{"compound": "Si (silicon)", "system": "defect pair of Au at a substitutional site and interstitial vanadium, charge -1, spin 3/2, about C3v symmetry, nucleus: V with 9 Si at 2.49 to 2.72 Å and 1 Au at 2.61 Å, part of the defect and with the most spin", "method": "r²SCAN on HSE06 geometries", "remark": "not checked against measurements; sensitive to the k-mesh", "quadrupole coupling constant e²qQ/h for ⁵¹V [MHz]": 1.23}
{"compound": "sapphire (alumina)", "system": "vanadium incorporated on the Al sublattice, charge +1, spin 1/2, about C1 symmetry, nucleus: V with 6 O at 1.80 to 2.00 Å, part of the defect and with the most spin", "method": "DD-PBE0 on HSE06 geometries", "remark": "not checked against measurements", "quadrupole coupling constant e²qQ/h for ⁵¹V [MHz]": -9.33}